Calculated properties

Crystal & Case & Functional & Remark & Result \\
\hline
clean rutile GeO$_{2}$(110) surface after O → 2 F exchange at 3.7 O sites per nm² & cell area 1.07 nm² & r2SCAN+rVV10 & sensitive to the slab's thickness & modification-induced vacuum level shift, measured against the potential deep inside the slab 0.96 eV \\
adsorbate-free hexagonal La$_{2}$O$_{3}$(0001) & surface O atom (bonded to O and 4 La; 2.1 Å below the adsorbate-free surface's top heavy atom) beside reacted SF6 (split into F4S (on La) and 2 × F (on La)), coverage = 0.83/nm2 & r2SCAN ΔSCF on r2SCAN+rVV10 geometries & its lab check passed, but had no case like this; the substrate's O line converged slowly; other products may be lower & initial-state contribution to the O 1s core-level shift relative to the substrate peak 2.68 eV \\